Calculated properties

crystal, system, functional, remark, result
adsorbate-free Ag(111) surface, "ordered monolayer of the alcohol C10H5F17O (R-OH → RO* + ½ H2, R = 1H,1H,2H,2H-perfluorodecyl), packing density 2.78 molecules/nm², 1 per supercell", r2SCAN+rVV10 on rev-vdW-DF2 geometries, this kind of calculation missed its lab check; such changes were mostly too negative, change in work function on coating -0.04 eV
clean RuAl(110), "ordered monolayer of the thiol C11H24OS (R-SH → RS* + ½ H2, R = 11-hydroxyundecyl), packing density 3.19 molecules/nm², 2 per supercell", r2SCAN+rVV10 on rev-vdW-DF2 geometries, this kind of calculation missed its lab check; r2SCAN+rVV10's magnetism here may be an artefact; such changes were mostly too negative, change in work function on coating -1.16 eV
adsorbate-free Ni(111) surface, "ordered monolayer of the phosphonic acid C10H6F17O3P (R-PO(OH)2 → RPO3H* + ½ H2, R = 1H,1H,2H,2H-perfluorodecyl), packing density 3.21 molecules/nm², 1 per supercell", optB88-vdW on rev-vdW-DF2 geometries, this kind of calculation missed its lab check; such changes were mostly too negative; noisy by about 0.05 eV, change in work function on coating 0.24 eV
adsorbate-free Ru(10-10) surface, "ordered monolayer of the phosphonic acid C12H27O3P (R-PO(OH)2 → RPO3H* + ½ H2, R = dodecyl), packing density 4.36 molecules/nm², 1 per supercell", BEEF-vdW on rev-vdW-DF2 geometries, this kind of calculation missed its lab check; such changes were mostly too negative, change in work function on coating -1.34 eV
"Si(111), with one OH on each top Si atom", "ordered monolayer of the aminosilane C10H17NSi (O-H* + R-SiMe2(NMe2) → O-SiMe2R* + HNMe2, R = phenyl), packing density 2.61 molecules/nm², 2 per supercell", r2SCAN+rVV10 on rev-vdW-DF2 geometries, this kind of calculation missed its lab check; such changes were mostly too negative, "change in work function on coating (the step in the vacuum level, with no band bending) -0.09 eV"
bare TiN(100), "ordered monolayer of the phosphonic acid C11H26NO3P (R-PO(OH)2 → RPO3H* + ½ H2, R = 11-aminoundecyl), 3.2 molecules per nm², 2 per cell", r2SCAN+rVV10 on rev-vdW-DF2 geometries, this kind of calculation missed its lab check; such changes were mostly too negative, change in work function on coating -0.24 eV
clean AlN(10-10), "ordered monolayer of the sulfonic acid C6H6O3S (R-SO3H → RSO3* + H*, R = phenyl, H* on a surface anion), packing density 2.59 molecules/nm², 2 per supercell", r2SCAN+rVV10 on rev-vdW-DF2 geometries, this kind of calculation missed its lab check; such changes were mostly too negative, "change in work function on coating (the step in the vacuum level, with no band bending) -0.93 eV"
clean TiC(100), "ordered monolayer of the phosphonic acid C6H7O3P (R-PO(OH)2 → RPO3H* + ½ H2, R = phenyl), packing density 3.57 molecules/nm², 1 per supercell", BEEF-vdW on rev-vdW-DF2 geometries, this kind of calculation missed its lab check; such changes were mostly too negative, change in work function on coating -0.32 eV
bare α-Al2O3(0001), "ordered monolayer of the carboxylic acid C7H5F9O2 (R-COOH → RCOO* + H*, R = 1H,1H,2H,2H-perfluorohexyl, H* on a surface anion), 3.41 molecules per nm², 2 per cell", rev-vdW-DF2, this kind of calculation missed its lab check; such changes were mostly too negative, "change in work function on coating (the step in the vacuum level, with no band bending) 0.90 eV"
pristine (110) surface of rutile GeO2, "ordered monolayer of the amine C18H39N (R-NH2 → RNH2*, R = octadecyl), packing density 2.8 molecules/nm², 1 per supercell", rev-vdW-DF2, this kind of calculation missed its lab check; sensitive to the slab's thickness; such changes were mostly too negative, "change in work function on coating (the step in the vacuum level, with no band bending) -2.76 eV"
adsorbate-free Pd(111) surface, "ordered monolayer of the carboxylic acid C7H6O2 (R-COOH → RCOO* + ½ H2, R = phenyl), packing density 4.36 molecules/nm², 2 per supercell", BEEF-vdW on rev-vdW-DF2 geometries, this kind of calculation missed its lab check; r2SCAN+rVV10's magnetism here may be an artefact; such changes were mostly too negative, change in work function on coating -1.37 eV
"hydroxylated wurtzite ZnO(0001), with 5.6 bridging OH per nm²", "ordered monolayer of the aminosilane C22H49NSi (O-H* + R-SiMe2(NMe2) → O-SiMe2R* + HNMe2, R = octadecyl), packing density 2.77 molecules/nm², 1 per supercell", BEEF-vdW on rev-vdW-DF2 geometries, this kind of calculation missed its lab check; the polar slab has an unscreened field; such changes were mostly too negative, "change in work function on coating (the step in the vacuum level, with no band bending) 0.78 eV"
adsorbate-free θ-phase TaN(0001) with Ta as the top layer, "ordered monolayer of the thiol C6H6S (R-SH → RS* + ½ H2, R = phenyl), packing density 3.36 molecules/nm², 1 per supercell", optB88-vdW on rev-vdW-DF2 geometries, "this kind of calculation missed its lab check; such changes were mostly too negative; noisy by about 0.05 eV; a ring has leant over, and binds through its carbons", change in work function on coating -1.80 eV
β-Si3N4(0001) with OH at 6.0 × 10¹⁴ cm⁻² and NH at 6.0 × 10¹⁴ cm⁻², "ordered monolayer of the silanetriol C11H27NO3Si (O-H* + R-Si(OH)3 → O-Si(OH)2R* + H2O, R = 11-aminoundecyl), packing density 4 molecules/nm², 2 per supercell", rev-vdW-DF2, this kind of calculation missed its lab check; such changes were mostly too negative; the silanes aren't cross-linked, "change in work function on coating (the step in the vacuum level, with no band bending) -1.24 eV"
bare Ir(111), "ordered monolayer of the carboxylic acid C7H6O2 (R-COOH → RCOO* + ½ H2, R = phenyl), 5.24 molecules per nm², 2 per cell", r2SCAN+rVV10 on rev-vdW-DF2 geometries, this kind of calculation missed its lab check; such changes were mostly too negative, change in work function on coating -2.49 eV
adsorbate-free Ta(110) surface, "ordered monolayer of the alcohol C10H5F17O (R-OH → RO* + ½ H2, R = 1H,1H,2H,2H-perfluorodecyl), packing density 3.72 molecules/nm², 2 per supercell", BEEF-vdW on rev-vdW-DF2 geometries, this kind of calculation missed its lab check; such changes were mostly too negative, change in work function on coating -0.04 eV
bare Al(111), "ordered monolayer of the carboxylic acid C13H26O2 (R-COOH → RCOO* + ½ H2, R = dodecyl), 4.84 molecules per nm², 1 per cell", rev-vdW-DF2, this kind of calculation missed its lab check; such changes were mostly too negative; a thicker slab binds a little more weakly, change in work function on coating -1.75 eV
bare GaN(10-10), "ordered monolayer of the alcohol C10H5F17O (R-OH → RO* + H*, R = 1H,1H,2H,2H-perfluorodecyl, H* on a surface anion), 3.04 molecules per nm², 1 per cell", optB88-vdW on rev-vdW-DF2 geometries, this kind of calculation missed its lab check; such changes were mostly too negative, "change in work function on coating (the step in the vacuum level, with no band bending) 0.85 eV"
pristine (110) surface of rutile TiO2, "ordered monolayer of the carboxylic acid C5H10O2 (R-COOH → RCOO* + H*, R = butyl, H* on a surface anion), packing density 2.61 molecules/nm², 1 per supercell", rev-vdW-DF2, this kind of calculation missed its lab check; sensitive to the slab's thickness; such changes were mostly too negative, "change in work function on coating (the step in the vacuum level, with no band bending) -1.40 eV"
(-111) face of bare monoclinic ZrO2, "ordered monolayer of the sulfonic acid C6H6O3S (R-SO3H → RSO3* + H*, R = phenyl, H* on a surface anion), packing density 4.51 molecules/nm², 2 per supercell", optB88-vdW on rev-vdW-DF2 geometries, this kind of calculation missed its lab check; such changes were mostly too negative, "change in work function on coating (the step in the vacuum level, with no band bending) -1.38 eV"
adsorbate-free Pt(111) surface, "ordered monolayer of the carboxylic acid C19H38O2 (R-COOH → RCOO* + ½ H2, R = octadecyl), packing density 5 molecules/nm², 1 per supercell", r2SCAN+rVV10 on rev-vdW-DF2 geometries, this kind of calculation missed its lab check; such changes were mostly too negative, change in work function on coating -2.18 eV
pristine (110) surface of rutile SnO2, "ordered monolayer of the carboxylic acid C7HF5O2 (R-COOH → RCOO* + H*, R = pentafluorophenyl, H* on a surface anion), packing density 3.11 molecules/nm², 2 per supercell", rev-vdW-DF2, this kind of calculation missed its lab check; sensitive to the slab's thickness; such changes were mostly too negative, "change in work function on coating (the step in the vacuum level, with no band bending) -0.64 eV"
adsorbate-free hexagonal-phase La2O3(0001), "ordered monolayer of the thiol C4H10S (R-SH → RS* + H*, R = butyl, H* on a surface anion), packing density 2.99 molecules/nm², 2 per supercell", BEEF-vdW on rev-vdW-DF2 geometries, this kind of calculation missed its lab check; such changes were mostly too negative; includes a rearrangement of the surface, "change in work function on coating (the step in the vacuum level, with no band bending) -0.31 eV"
"bare tetragonal SrTiO3(001), SrO-ended", "ordered monolayer of the thiol C6H6S (R-SH → RS* + H*, R = phenyl, H* on a surface anion), 2.2 molecules per nm², 2 per cell", BEEF-vdW on rev-vdW-DF2 geometries, this kind of calculation missed its lab check; such changes were mostly too negative, "change in work function on coating (the step in the vacuum level, with no band bending) 2.37 eV"